{"formula": "baddeleyite (zirconia)", "case": "Ca substituting for Zr, charge -1, spin 1/2, about C1 symmetry, nucleus: Zr with 7 O at 2.05 to 2.24 Å, 2.22 Å from the atom with the most spin", "xc": "DD-PBE0 on HSE06 geometries", "remark": "this charge is never the stable one", "e²qQ/h (⁹¹Zr) [MHz]": -28.3, "site spin magnetisation (Voronoi-cell integration) [electrons]": -0.013}